Computed values

Crystal; Symmetry; Case; Theory; Remark; Result
Ge-I; -; carbon–hydrogen defect pair (C_Ge–Hᵢ), experimental lattice constants, 0 charge state, S = 1/2, approximate C_3v symmetry; r2SCAN on HSE06 geometries; -; "net spin on all the C atoms 0.07 electrons; net spin on all the Ge atoms 0.80 electrons; net spin on all the H atoms 0.13 electrons"
4H-SiC; P6₃mc, hexagonal; scandium–oxygen defect pair (Sc_Si–Oᵢ), 4H, charge +1, spin 1, on the quasi-cubic Si site, C1 symmetry; DD-PBE0 on HSE06 geometries; the ground state is unsure; "net spin on all the C atoms 1.66 electrons; net spin on all the O atoms 0.09 electrons; net spin on all the Sc atoms 0.16 electrons; net spin on all the Si atoms 0.10 electrons"
monoclinic ZrO₂; P2₁/c, monoclinic; carbon–titanium defect pair (C_O–Ti_Zr), charge state -1, total spin 1/2, O site with CN = 4 (avg. O–Zr 2.21 Å), point group ≈ C1; hybrid DFT (HSE06); this charge is never the stable one; "net spin on all the C atoms 0.71 electrons; net spin on all the O atoms 0.20 electrons; net spin on all the Ti atoms -0.03 electrons; net spin on all the Zr atoms 0.13 electrons"
Si₂N₂O; Cmc2₁, orthorhombic; carbon–phosphorus defect pair (C_N–P_Si), defect charge -1, electron spin 1/2, point symmetry ~C1; r2SCAN on HSE06 geometries; this charge is never the stable one; "net spin on all the C atoms 0.01 electrons; net spin on all the N atoms 0.28 electrons; net spin on all the O atoms 0.18 electrons; net spin on all the P atoms 0.46 electrons; net spin on all the Si atoms 0.07 electrons"